Calculated properties

Compound; Symmetry; Functional; Result
Pd4Cu5; I4/mmm, #139; DFT (r2SCAN); "unscreened plasma energy of free electrons 6.02 eV; least unscreened plasma energy over polarisations 5.88 eV; plasmonic quality −ε1/ε2 at 633 nm 0.66; sunlight absorbed by an opaque piece 33 %; daylight through a 10 nm film 30 %; width of hyperbolic range 0.00 eV"
Nb2V2GeSi; P4mm, #99; DFT (r2SCAN); "unscreened plasma energy of free electrons 3.34 eV; least unscreened plasma energy over polarisations 3.17 eV; lowest plasmon 20.13 eV; sunlight absorbed by an opaque piece 42 %; daylight through a 10 nm film 18 %; width of hyperbolic range 0.00 eV"
SrAg3In; Imma, #74; DFT (r2SCAN); "unscreened plasma energy of free electrons 5.05 eV; least unscreened plasma energy over polarisations 4.86 eV; lowest plasmon 7.68 eV; plasmonic quality −ε1/ε2 at 633 nm 1.6; sunlight absorbed by an opaque piece 22 %; daylight through a 10 nm film 42 %"
Pt3Sn4; R-3m, #166; DFT (r2SCAN); "unscreened plasma energy of free electrons 6.09 eV; least unscreened plasma energy over polarisations 4.61 eV; lowest plasmon 14.83 eV; plasmonic quality −ε1/ε2 at 633 nm 0.18; sunlight absorbed by an opaque piece 37 %; daylight through a 10 nm film 27 %"
Ca3Pt4As4; Pmmm, #47; DFT (r2SCAN); "unscreened plasma energy of free electrons 2.92 eV; least unscreened plasma energy over polarisations 2.38 eV; lowest plasmon 14.42 eV; plasmonic quality −ε1/ε2 at 633 nm 0.04; sunlight absorbed by an opaque piece 52 %; daylight through a 10 nm film 40 %"
ScRuGa2; P21/m; DFT (r2SCAN); "unscreened plasma energy of free electrons 3.53 eV; least unscreened plasma energy over polarisations 3.17 eV; lowest plasmon 16.94 eV; sunlight absorbed by an opaque piece 46 %; daylight through a 10 nm film 23 %; width of hyperbolic range 0.00 eV"
YCI; C2/m, #12; r2SCAN+rVV10; "unscreened plasma energy of free electrons 2.86 eV; least unscreened plasma energy over polarisations 0.58 eV; lowest plasmon 2.29 eV; width of clear window above plasmon 0.35 eV; sunlight absorbed by an opaque piece 61 %; daylight through a 10 nm film 87 %"
ordered Zr0.5Ti1.5Mo; P4/mmm, #123; DFT (r2SCAN); "unscreened plasma energy of free electrons 4.62 eV; least unscreened plasma energy over polarisations 3.25 eV; lowest plasmon 10.24 eV; plasmonic quality −ε1/ε2 at 633 nm 0.08; sunlight absorbed by an opaque piece 36 %; daylight through a 10 nm film 20 %"
MgRu6Si5; Immm, #71; DFT (r2SCAN); "unscreened plasma energy of free electrons 5.58 eV; least unscreened plasma energy over polarisations 5.08 eV; lowest plasmon 1.48 eV; width of clear window above plasmon 0.00 eV; sunlight absorbed by an opaque piece 49 %; daylight through a 10 nm film 38 %"
Cu2PtSe4; Imma; DFT (r2SCAN); "unscreened plasma energy of free electrons 2.52 eV; least unscreened plasma energy over polarisations 1.98 eV; lowest plasmon 19.54 eV; sunlight absorbed by an opaque piece 52 %; daylight through a 10 nm film 29 %; width of hyperbolic range 0.00 eV"
Y2Ni5Zn12; R-3m, #166; DFT (r2SCAN); "unscreened plasma energy of free electrons 3.38 eV; least unscreened plasma energy over polarisations 3.09 eV; lowest plasmon 13.58 eV; plasmonic quality −ε1/ε2 at 633 nm 0.56; sunlight absorbed by an opaque piece 34 %; daylight through a 10 nm film 32 %"
MgIr3; Cmmm; DFT (r2SCAN); "unscreened plasma energy of free electrons 7.13 eV; least unscreened plasma energy over polarisations 6.27 eV; lowest plasmon 14.44 eV; plasmonic quality −ε1/ε2 at 633 nm 0.82; sunlight absorbed by an opaque piece 25 %; daylight through a 10 nm film 17 %"
SrIr2Al3; Cmcm; DFT (r2SCAN); "unscreened plasma energy of free electrons 3.45 eV; least unscreened plasma energy over polarisations 3.32 eV; lowest plasmon 16.00 eV; plasmonic quality −ε1/ε2 at 633 nm 0.69; sunlight absorbed by an opaque piece 42 %; daylight through a 10 nm film 45 %"
Sc5Sn3Se; P63/mcm, #193; DFT (r2SCAN); "unscreened plasma energy of free electrons 1.69 eV; lowest plasmon 15.14 eV; sunlight absorbed by an opaque piece 51 %; daylight through a 10 nm film 26 %; width of hyperbolic range 0.00 eV; mean interband ε2 from 800 to 2500 nm 26"
SrAu3Ga4; P4/mmm, #123; DFT (r2SCAN); "unscreened plasma energy of free electrons 6.10 eV; least unscreened plasma energy over polarisations 4.54 eV; lowest plasmon 12.89 eV; plasmonic quality −ε1/ε2 at 633 nm 0.67; sunlight absorbed by an opaque piece 28 %; daylight through a 10 nm film 25 %"
Ag2GaAl6; Immm, #71; DFT (r2SCAN); "unscreened plasma energy of free electrons 8.77 eV; least unscreened plasma energy over polarisations 7.99 eV; lowest plasmon 14.98 eV; plasmonic quality −ε1/ε2 at 633 nm 1.2; sunlight absorbed by an opaque piece 15 %; daylight through a 10 nm film 11 %"
Zr3CBiN; P-3m1, #164; DFT (r2SCAN); "unscreened plasma energy of free electrons 4.81 eV; least unscreened plasma energy over polarisations 3.42 eV; lowest plasmon 16.08 eV; plasmonic quality −ε1/ε2 at 633 nm 0.55; sunlight absorbed by an opaque piece 35 %; daylight through a 10 nm film 30 %"
Ti2S3; P-31c, #163; DFT (r2SCAN); "unscreened plasma energy of free electrons 2.50 eV; least unscreened plasma energy over polarisations 1.11 eV; lowest plasmon 8.25 eV; sunlight absorbed by an opaque piece 58 %; daylight through a 10 nm film 49 %; width of hyperbolic range 0.00 eV"
La2Ni2Al; P4/mbm, #127; DFT (r2SCAN); "unscreened plasma energy of free electrons 3.63 eV; least unscreened plasma energy over polarisations 3.35 eV; lowest plasmon 12.61 eV; plasmonic quality −ε1/ε2 at 633 nm 0.13; sunlight absorbed by an opaque piece 38 %; daylight through a 10 nm film 21 %"
CaW2Si2C; P4/mmm, #123; DFT (r2SCAN); "unscreened plasma energy of free electrons 3.84 eV; least unscreened plasma energy over polarisations 2.71 eV; lowest plasmon 19.50 eV; sunlight absorbed by an opaque piece 48 %; daylight through a 10 nm film 20 %; width of hyperbolic range 0.00 eV"
Ba3MgZn; Cmcm, #63; DFT (r2SCAN); "unscreened plasma energy of free electrons 2.89 eV; least unscreened plasma energy over polarisations 1.95 eV; lowest plasmon 7.65 eV; plasmonic quality −ε1/ε2 at 633 nm 0.38; sunlight absorbed by an opaque piece 42 %; daylight through a 10 nm film 41 %"
Au3In2Sb2; C2/m; DFT (r2SCAN); "unscreened plasma energy of free electrons 5.67 eV; least unscreened plasma energy over polarisations 4.82 eV; lowest plasmon 12.02 eV; plasmonic quality −ε1/ε2 at 633 nm 0.41; sunlight absorbed by an opaque piece 30 %; daylight through a 10 nm film 17 %"
La2Ir4Ge3P; P-4m2, #115; DFT (r2SCAN); "unscreened plasma energy of free electrons 3.31 eV; least unscreened plasma energy over polarisations 1.65 eV; lowest plasmon 16.53 eV; sunlight absorbed by an opaque piece 47 %; daylight through a 10 nm film 33 %; width of hyperbolic range 0.00 eV"
rock-salt PrAs; -; r2SCAN+rVV10; "unscreened plasma energy of free electrons 1.88 eV; lowest plasmon 10.48 eV; sunlight absorbed by an opaque piece 63 %; daylight through a 10 nm film 43 %; mean interband ε2 from 800 to 2500 nm 11"